Calculated properties

HISS gives interstitial H in non-crystalline In-Si oxide of metal ratio In:Si = 5:1 (average over sites) (remark: a learned potential made the glass; not checked against measurements; some of its traps are shallow in r2SCAN, and may ionise in a larger cell) a (−1/+1) charge transition level below the CBM of -0.46 eV and a (+1/-1) charge transition level below the conduction band minimum, after any downhill hop in each charge state of -0.52 eV. r²SCAN predicts that NV (space group Fm-3m) ([100] tensile deformation with full transverse and shear relaxation) (remark: this method missed its lab check; in r2SCAN the structure is unstable, or nearly so, even before it's strained; run without spin, though a magnetic state lies lower at the highest stress; earlier instabilities weren't tested) has an ideal strength in tension (first peak of the true stress vs. strain curve) of 33.2 GPa and a ratio of theoretical strength to Young's modulus (σ_th/E) of 0.058. LAK ΔSCF on r2SCAN geometries predicts that an O atom (of a hydroxyl; neighbours Zn at 1.90 Å (which has 4 O), Zn at 2.03 Å (4 O), In at 2.35 Å (5 O); H at 1.002 Å; 1.0 Å from the defect) at interstitial H (charge +1; as a hydroxyl; nearest metals Zn at 2.5 Å, Zn at 2.5 Å, In at 2.7 Å, In at 3.0 Å and In at 3.0 Å) in amorphous In-Zn oxide (In:Zn = 1:1) (remark: a learned potential made the glass; without the cell's charged background, about 0.2 eV higher per unit of positive charge) has an O 1s chemical shift in binding energy, referenced to the average of all O sites in the defect-free film of 1.92 eV. HSE06 (partly with r2SCAN force constants) + T-matrix gives Pd on C's site in 4H-SiC (space group P63mc) (4H polytype, hexagonal (h) C site, neutral) (remark: not checked against measurements; from a small supercell, whose images affect the defect strongly) a frequency of the lowest phonon-scattering resonance, sharp or broad, determined from scattering phase shifts of 3.4 THz. HSE06 gives Hf substituting for Al paired with Hf substituting for Al in sapphire (Al2O3) (charge +1, spin 1/2, about D3 symmetry) an integrated spin density summed over all Al sites of 0.02 electrons, an integrated spin density summed over all Hf sites of 0.67 electrons and an integrated spin density summed over all O sites of 0.31 electrons. r²SCAN predicts that GB diffusion of Cl in the Σ5 (310)[001] symmetric tilt GB of fcc Rh (remark: this method missed its lab check; may depend on the cell's width) has an activation energy for diffusion along [001] (including any defect formation energy) of 1.33 eV, an activation energy difference relative to bulk diffusion, along the easiest direction of -1.40 eV and a lowest grain-boundary diffusion activation energy relative to bulk, including the segregation energy of -3.00 eV. PBEsol on r2SCAN geometries gives a substitutional Si impurity in W (space group Pm-3n) (most favorable crystallographically distinct site) (remark: not checked against measurements) a solution energy of Si relative to bulk Si of -0.05 eV. PBEsol predicts that Pca2₁ Hf0.5Zr0.5O2 with 3.12% Y on cation sites and 1.56% H on anion sites (zero pressure, single Zr16Hf15YO63H SQS realization, uniform (no nucleation or domain walls) switching through the tetragonal phase) (remark: not checked against measurements) has a ferroelectric switching barrier of 55.0 meV per formula unit, an energy of the polarization-reversed state with respect to the starting state, for a fixed dopant arrangement of 7.4 meV per formula unit and a P_s = ΔP/2 along the c axis of 52.4 μC/cm². r²SCAN predicts that Os on Zn's site in wurtzite ZnO (space group P63mc) (in its lowest form at each charge) (remark: not checked against measurements) has a lowest principal value of the defect elastic dipole, q = +3, Fermi energy at the valence-band maximum (expansion positive) of 12.9 eV, a middle eigenvalue of the elastic dipole tensor, charge state +3, E_F at the valence band maximum (positive for lattice expansion) of 19.0 eV and a highest principal component of the elastic dipole tensor, P_max (charge state +3, Fermi level at the valence band maximum, positive for expansion of the host) of 19.5 eV. HSE06 ΔSCF on r2SCAN+rVV10 geometries gives a surface Si atom (bonded to H and 2 Si, and to F of the adsorbate; 0.1 Å above the adsorbate-free surface's top heavy atom) beside adsorbed atomic F on Si(100)-(2×1), with one H on each dimer atom (coverage 0.85 per nm²) (remark: its lab check passed, but had no case like this; a bond of the surface opens) a Si 2p3/2 BE (vs. E_vac of the adsorbate-free surface, one-point calibration to experiment) of 105.29 eV and a Si 2p3/2 core-level shift with respect to the substrate line of 1.37 eV. r²SCAN gives an In atom (with a share of the trapped electrons; neighbours O at 2.15, 2.21, 2.34 and 2.45 Å; nearest metal Ga at 3.07 Å; 3.48 Å from the defect) at an O vacancy holding one H (charge -1; as H on metal; the missing O was bonded to 2 In and 1 Ga; nearest metals Ga at 1.8 Å, In at 2.0 Å, In at 2.4 Å, In at 3.4 Å and In at 3.5 Å) in amorphous In-Ga oxide (In:Ga = 2:1) (remark: not checked against measurements; a learned potential made the glass; it may ionize in a larger cell; metals trap two of the electrons, and in HSE06 such forms are almost never as stable as charge +1; includes a lasting rearrangement of the glass; without the cell's charged background, about 0.2 eV higher per unit of positive charge; with the core hole its sign may differ) an In 1s BE shift (initial state only) vs. mean In BE of the defect-free film of 0.19 eV and a change in the atom's initial-state In 1s binding energy on introducing the defect of 0.18 eV. rev-vdW-DF2//r2SCAN+rVV10 predicts that the reaction CCTBA → CO* + C11H10Co2O5* (dissociative adsorption) on Cu(111) surface, no adsorbates or surface termination groups (0.88 nm² slab cell) (remark: r2SCAN+rVV10 missed its lab check on barriers) has an activation energy from the adsorbed state of 0.21 eV, a relative energy of the transition state (zero = separated reactants) of -0.39 eV, a reverse barrier of 1.30 eV and an effective energy barrier (largest climb from any state to any later state on the path) of 0.21 eV. r2SCAN+rVV10 predicts that Ir substituting for Bi in tellurobismuthite (Bi2Te3) has a shortest Ir–Te bond length, q = 0 of 2.70 Å and a distance of the Ir atom from the lattice site, charge 0 of 0.31 Å. HSE06 predicts that an O vacancy near the interface of SiO2 on the polar faces of GaN (1.1 Å into the amorphous SiO2 from interface 2, the N face, (000-1), of GaN against SiO2, total charge 0, reaction: Si-Si + a free H atom → Si• + H-Si, or a bridge of H) (remark: one path at one site in one model; not checked against measurements) has an initial-state energy relative to the neutral site and a free H atom of 0.01 eV, a transition-state energy relative to the neutral site plus a free H atom of 0.68 eV and a final-state energy vs. neutral site plus a gas-phase H atom of -1.05 eV. HSE06 ΔSCF on r2SCAN+rVV10 geometries gives a surface Ge atom (bonded to H and 2 Ge, and to C of the adsorbate; 1.5 Å below the adsorbate-free surface's top heavy atom) beside reacted hexafluorobutadiene (inserted into a surface Ge-Si bond) on Si0.5Ge0.5(100) with Si–OH and Ge–H on every dimer, alternating sides along the dimer row (adsorbed at a surface density of 0.82 × 10¹⁴ per cm²) (remark: its lab check passed, but had no case like this; one random arrangement of the alloy; a 3p hole stands in for the 3d one; other products may be lower) a Ge 3d5/2 BE (vs. E_vac of the adsorbate-free surface, one-point calibration to experiment) of 34.06 eV and a Ge 3d5/2 core-level shift with respect to the substrate line of 0.64 eV. r²SCAN gives Co on Y's site in YAG (Y3Al5O12) (space group Ia-3d) a shortest Co–O bond length, q = 0 of 2.05 Å, a distance of the Co atom from the lattice site, charge 0 of 0.38 Å, a shortest Co–O bond length, q = -2 of 2.10 Å and a distance of the Co atom from the lattice site, charge -2 of 0.62 Å. r2SCAN+rVV10 predicts that CO on the clean C(100) (2×1) surface, dimers symmetric (not dissociated, surface concentration 0.99E14 cm-2) (remark: a lower magnetic state wasn't used) has an E_def,surf of 1.11 eV, an adsorbate distortion energy of 0.17 eV, an adsorbate-surface interaction energy E_int at the adsorbed geometry of -2.77 eV, a non-local dispersion part of the adsorption energy of -0.15 eV, an adsorption ΔZPE of 0.12 eV and a top harmonic vibrational wavenumber of the adsorbate of 1907 cm-1. ωB97M-V//ωB97X-D3(BJ) predicts that the gas-phase ion-pair formation e⁻ + Si(NMe2) → Si⁻ + NMe2⁺ (rearranged) + e⁻ (remark: not checked against measurements) has an E_th (thermochemical, 0 K) of 8.41 eV. optB86b-vdW on r2SCAN geometries gives vacancy-mediated Pd diffusion in CMo (space group P-6m2) (replacing molybdenum, with a molybdenum-site vacancy as its partner) (remark: the same calculation in r2SCAN missed its lab check) a Q at fixed vacancy concentration of 2.57 eV. LAK on r2SCAN geometries gives 4H-SiC (P63mc) with Be on 1.56% of the C sites (7.6×10²⁰ cm⁻³) (periodic array of neutral dopants, site beside 4 Si (quasi-cubic), at the undoped r2SCAN lattice, site symmetry 3m, no spin-orbit coupling) (remark: not checked against measurements; another form is close in energy, and other methods may prefer it; the valence band edge is ill-defined) a theoretical mean energy of the lowest minority-spin Be p level in the gap (above the valence band edge) of 0.84 eV, a theoretical bottom of the lowest minority-spin Be p level in the gap (above the valence band edge) of 0.73 eV, a theoretical top of the lowest minority-spin Be p level in the gap (above the valence band edge) of 0.93 eV, a filling of the lowest minority-spin Be p level in the gap of 100 % and a share on Be of the lowest minority-spin Be p level in the gap of 28 %. HISS gives a Ga vacancy near the interface of Al2O3 on the Ga-terminated surface of GaAs(001) (d = 0.8 Å from interface 1 on the GaAs side, upper GaAs (001) face with cation termination contacting Al2O3, 2×As + 2×O coordination) (remark: one site in one model; the same calculation in HSE06 missed its lab check) a Fermi level position above the GaAs VBM where the stable charge state changes between -1 and -2 of 1.33 eV and a Fermi level position above the GaAs VBM where the stable charge state changes between -2 and -3 of 1.53 eV. DD-r2SCAN gives La substituting for Hf paired with N substituting for O in o-HfO2 (space group Pca2_1) (lowest formation energy configuration for each q) (remark: the supercell may bias an open shell's anisotropy; not checked against measurements) a lowest principal value of the defect elastic dipole, q = +1, Fermi energy at the valence-band maximum (expansion positive) of 17.7 eV, a middle eigenvalue of the elastic dipole tensor, charge state +1, E_F at the valence band maximum (positive for lattice expansion) of 23.1 eV and a highest principal component of the elastic dipole tensor, P_max (charge state +1, Fermi level at the valence band maximum, positive for expansion of the host) of 26.7 eV. optB88-vdW//rev-vdW-DF2 gives HCOOH* dissociation to CHOH* and O* on the Ir(111) surface with 1.9 preadsorbed EtCp ligands per nm² (simulation cell of 1.61 nm² in the surface plane) (remark: the same calculation in rev-vdW-DF2 missed its lab check on clean surfaces' barriers) an activation energy from the adsorbed reactant of 0.87 eV and a transition-state energy relative to the separately adsorbed products of 0.63 eV. transition-state theory with Eckart tunneling on ωB97M-V//ωB97X-D3(BJ) predicts that the gas-phase abstraction SiH(N(CH3)2)3 + CH3 → Si(N(CH3)2)3 + CH4 has a log₁₀ of the second-order rate constant (cm³ molecule⁻¹ s⁻¹) in the infinite-pressure limit at 100 °C of -17.6, a log₁₀ of the second-order rate constant (cm³ molecule⁻¹ s⁻¹) in the infinite-pressure limit at 200 °C of -16.6, a log₁₀ of the second-order rate constant (cm³ molecule⁻¹ s⁻¹) in the infinite-pressure limit at 300 °C of -15.9 and a log₁₀ of the second-order rate constant (cm³ molecule⁻¹ s⁻¹) in the infinite-pressure limit at 400 °C of -15.3.